Computed values

Within r2SCAN+rVV10, a C atom (in CH3; bonded to 3 H, and to Rh of the surface) of the adsorbed product of the step SiMe3* → SiMe2* + Me* (earlier: SiMe3(NMe2) dissociates at its bond to NMe2) on bare Rh(111) surface (1.01 nm⁻² coverage) (remark: the product may have lower forms) is found to have a d(C–H) of 1.09 Å, a r(C_ads–Rh_surf) of 2.07 Å and a vertical position with respect to the top non-H surface atom prior to adsorption of 2.2 Å.
Within PBEsol ΔSCF on r2SCAN+rVV10 geometries, an Al atom (bonded to 3 N, and to O of the surface) of intact adsorbed Al(NMe2)3 on hydroxylated α-Al2O3(0001) termination with 15.3 μ-OH/nm² (0.73 nm⁻² coverage) (remark: not checked against measurements) is found to have a core-level Al 2p3/2 binding-energy shift (relative to Al bonded to 3 N in gaseous Al(NMe2)3) of -1.29 eV.
an unsupported 6-cation-layer (100) slab cleaved from ferroelectric o-Hf0.5Zr0.5O2 (Pca21) (c-axis polar, Hf and Zr planes alternating, 1×2 supercell, no adsorbates, 2 Ga replacing Hf plus 1 O vacancy per 51 Å² cell, dopants in the mid-film layers) was studied in r2SCAN on r2SCAN+rVV10 geometries (remark: not checked against measurements; the doped film is only metastable), where its solution energy per Ga, taking up β-Ga2O3 and giving off monoclinic HfO2 equals 1.048 eV per Ga.
A vacant Si site neighboring a vanadium atom occupying a Si lattice site in 4H-carborundum (P63mc) (4H polytype, charge -2, spin 1/2, on the hexagonal site of Si and the quasi-cubic site of Si, about C1 symmetry, nucleus: C with 4 Si at 1.88 to 1.91 Å, 2.93 Å from the atom with the most spin) was studied in DFT-HSE06 (remark: the ground state is unsure), where its principal ¹³C hyperfine coupling constant of smallest magnitude equals 7.75 MHz, its A(¹³C) principal value (second largest in magnitude) equals 7.86 MHz, its largest-magnitude principal component of the carbon-13 HFC tensor equals 24.9 MHz and its part of the ¹³C hyperfine constant a_iso due to core-electron spin polarization equals -6.06 MHz.
Within r2SCAN+rVV10, ZrO2 (polar orthorhombic, No. 29) doped with Al on 3.12% of cation sites and Cl on 1.56% of anion sites (zero stress, single Zr31AlO63Cl SQS, single domain, axis 1 ∥ long axis, axis 3 ∥ P (fluorite reference)) (remark: not checked against measurements) is found to have a C44 of 85 GPa, a C55 of 78 GPa and a C66 of 115 GPa.
A Zr atom occupying an Al lattice site neighboring a Hf atom occupying an Al lattice site in aluminium nitride (AlN) (charge -1, spin 1/2, about Cs symmetry, nucleus: Al with 4 N at 1.85 to 1.90 Å, 4.12 Å from the atom with the most spin, mean of 2 alike) was studied in DFT-HSE06 (remark: the isotropic part lacks core polarization), where its isotropic component of the aluminum-27 hyperfine interaction equals -4.20 MHz and its ²⁷Al anisotropic hyperfine constant b (A∥ = a + 2b) equals 1.63 MHz.
A surface O atom (bonded to Zn and Ga, and to Hf of the adsorbate; 0.5 Å below the adsorbate-free surface's top heavy atom) beside reacted Hf(NEtMe)4 (turned into C12H33HfN4 (with H from the slab, on Ga and O)) on amorphous InGaZnO4 with a surface OH density of 6.9 nm⁻² (0.43 nm⁻² coverage) was studied in PBEsol ΔSCF on r2SCAN+rVV10 geometries (remark: its lab check passed, but had no case like this; one small patch, and a learned potential made the glass; the surface is metastable, as it has a lower form; other products may be lower), where its O 1s BE (vs. E_vac of the adsorbate-free surface, one-point calibration to experiment) equals 534.56 eV and its ΔBE(O 1s) vs. the substrate peak equals -0.08 eV.
Within DFT-r2SCAN, a Pd atom occupying a Si lattice site in cubic trimolybdenum silicide (Mo3Si) (Pm-3n) (remark: not checked against measurements) is found to have a heat of solution of palladium (references: bulk Pd and bulk Si) of 1.54 eV.